At the DFT (PBEsol) level, gallium(III) antimonide (space group Pm-3m, No. 221) (on the lattice of InSb) shows a density of states N(E) averaged over approximately E_F ± 0.2 eV of 0.604 states/eV per atom.
At the DFT (LDA) level, diamond-cubic Ge (space group Fd-3m) shows a shear modulus (VRH average) of 47.84 GPa, a modulus of elasticity (Hill average) of 116.4 GPa, a second-order elastic constant C11 of 115.0 GPa, a second-order elastic constant C12 of 44.98 GPa, a second-order elastic constant C44 of 58.99 GPa and a Poisson's ratio from the Hill-averaged bulk and shear moduli of 0.216. When it is measured, the shear modulus is 54.5 GPa (isotropic aggregate from single-crystal data), the Young's modulus is 132 GPa, the C11 is 128.9 GPa (cubic, single crystal), the C12 is 48 GPa (diamond), the C44 is 67.7 GPa (diamond, single crystal, 300 K) and the Poisson's ratio is 0.26 (296 K).
According to PET-OMat-S (machine-learned potential), Cd2AsI (space group R-3m) (-1% biaxial strain in the (10-10) plane) has a cell volume per atom of 27.8 Å³/atom.
At the DFT (PBE) level, beta-Sn-type indium monoantimonide (+1.6% biaxial strain in the (001) plane) shows a density of states N(E) averaged over approximately E_F ± 0.2 eV of 0.421 states/eV per atom and a ⟨v_F⟩ of 11.82 10⁵ m/s.
At the GFN1-xTB (tight binding) level, 4H-SiC (space group P63mc) shows a relative total energy (R3m phase taken as zero) of 9.05 meV atom⁻¹.
At the DFT (PBEsol) level, CdHgPBr (space group Pmm2, No. 25) (at 6 GPa) shows an electron band mass of 0.17 mₑ.
According to DFT (PBE), CoAg4Al7 (space group P2/m, No. 10) (at 4 GPa) has a crystallographic density D_x of 5.814 g/cc, a mean distance to the closest neighbouring atom of 2.553 Å and an average distance from the Ag site to its 10 nearest neighbors of 2.778 Å.
According to DFT (r2SCAN), ZrMoN2 (space group P-3m1, No. 164) (remark: doubtful: it includes the strain energy of another functional's geometry) has a heat of formation of -0.98 eV/atom.
At the vdW-DF-C09 level, Ca2MgH4P2O10 (space group P-1) (+1% biaxial strain in the (001) plane) shows a calculated lowest direct band-gap energy E_dir of 5.663 eV.
At the WC level, Ta2MoCN2 (space group P-6m2, No. 187) shows a calculated electronic band gap of 0.00 eV.
According to PBE+D3(BJ), AlCl3 (space group C2/m) (+1% biaxial strain in the (001) plane) has a largest Cl–ligand distance in the first coordination shell of 2.337 Å and an out-of-plane strain ε_⊥ for the (001) orientation of -0.259 %.
At the PBE+D4 level, CaCdAsI (space group Pmm2, No. 25) (+3% uniaxial strain along [001]) shows a cell volume per atom of 38.0 Å³/atom.
According to LDA (VWN), Ta6CP5 (space group P2/m, No. 10) has a density of states N(E) averaged over approximately E_F ± 0.4 eV of 0.541 states/eV per atom.
According to PBE+D3, ordered CsSnCl1.5Br1.5 (space group P-4m2, No. 115) has a cell volume per atom of 37.6 Å³/atom.
According to DFT (r2SCAN), α-caesium lead iodide (space group Pm-3m, No. 221) has an electron band mass of 0.18 mₑ.
At the DFT (PBE) level, TiZrGe (space group Cmcm, No. 63) shows a heat of formation of -0.63 eV/atom.
According to PET-OMAD-S (machine-learned potential), cadmium tin diphosphide (space group R3m, No. 160) (remark: without LO-TO splitting) has a highest optical phonon frequency at Γ of 333 cm⁻¹.
At the revTPSS level, SnSi5C6 (space group R3) (+1.6% biaxial strain in the (0001) plane) (remark: doubtful) shows an electron band mass of 0.38 mₑ.
According to DFT (PBE), a two-dimensional structure of antimony(III) selenide (-2% biaxial strain in its plane) has a calculated electronic band gap of 0.83 eV.
At the DFT (PBEsol) level, ordered InP0.25As0.75 (space group Pmm2, No. 25) (+1.2% biaxial strain in the (001) plane) shows a strain energy of 1.625 meV atom⁻¹ and an average of the two in-plane principal stresses (tension taken as positive) of 0.823 GPa.
At the DFT (LDA) level, ordered GeS0.5Se0.25Te0.25 (space group Pm, No. 6) shows a hole effective mass (harmonic mean over directions) of 0.337 mₑ.
At the CHGNet 0.3.0 (machine-learned potential) level, HfZrTi2O8 (space group C222) (+2% biaxial strain in the (100) plane) shows a cell volume per atom of 13.3 Å³/atom.
At the DFT (LDA) level, SnSi5 (space group P3m1, No. 156) shows a second-order elastic constant C44 of 49.44 GPa, a Poisson's ratio from the Hill-averaged bulk and shear moduli of 0.234, a hardness (Vickers, empirical estimate) of 8.164 GPa, a longitudinal wave velocity of the polycrystalline aggregate of 6.837 km s⁻¹, a shear sound speed (polycrystalline) of 4.030 km s⁻¹ and an elastic Debye temperature θ_D of 477.8 K.
At the rVV10 level, MoReSe4 (space group P-6m2) shows a cell volume per atom of 21.3 Å³/atom.